RPBE//r²SCAN+rVV10 gives the reaction O-Al(iBu)2* + H → O-Al(iBu)* + isobutane (ligand's removal by a hydrogen atom; following O-H* + Al(iBu)3 → O-Al(iBu)2* + isobutane; the grafted Al is bonded to one O and one OH of the surface) on α-cristobalite SiO₂(101) slab with 4.9 single Si–OH groups per square nanometer of surface (in-plane supercell area of 1.63 nm²) (remark: not checked against measurements; no other adsorption site was searched) an adsorption energy before reaction (negative if bound) of 0.07 eV.

r²SCAN+rVV10 predicts that the etch step (*Ge)(*GeH)2Ge(CH3) + HCl(g) → (*Ge)(*GeH)GeCl(CH3) + *GeH2 (HCl breaking the Ge-Ge chain bond) on Ge(110) with a monolayer of H (one on each outermost Ge atom) (simulation cell of 1.36 nm²) (remark: not checked against measurements) has an adsorption energy before reaction (negative if bound) of -0.16 eV, a reaction energy (from the separated reactants to the product) of 1.29 eV and a reaction energy (from the separated reactants to the product, at the best site found) of 0.95 eV.

r²SCAN+rVV10 gives the etch step (*N)2(*NH)Si(NH2) + H2O(g) → (*N)2(*NH)Si(OH) + NH3(g) (H2O replacing NH2) on amorphous Si₃N₄ functionalized with NH₂ (4.3/nm²) and NH (4.3/nm²) (initial d(Si-N) = 1.71, 1.71, 1.81, 1.85 Å at the reacting Si, 1.71 Å bond broken, cell area 1.16 nm²) (remark: not checked against measurements; one patch of a glass that a learned potential made; one site of one small amorphous model; the surface is metastable, as it has a lower form) an adsorption energy before reaction (negative if bound) of -0.73 eV.